Within r2SCAN+rVV10, the reaction O-H* + O-SiMe2Cl* → (O)2SiMe2* + HCl (later ligand exchange; following O-H* + SiMe2Cl2 → O-SiMe2Cl* + HCl; the grafted Si is bonded to one O of the surface) on non-crystalline SiO$_{2}$ with 4.1 surface OH per nm² (1.45 nm² cell) (remark: one patch of a glass that a learned potential made) is found to have a d(H–Cl) at the TS (bond formed) of 2.18 Å, a d(Si–O) at the TS (bond formed) of 2.20 Å, a d(H–O) at the TS (bond formed) of 1.65 Å, a TS bond length of the shorter of the two O–H bonds that are cleaved of 0.97 Å, a transition-state interatomic distance of the O–H bond broken in the reaction, larger of two values of 0.99 Å and a d(Si–Cl) at the TS (bond cleaved) of 2.26 Å.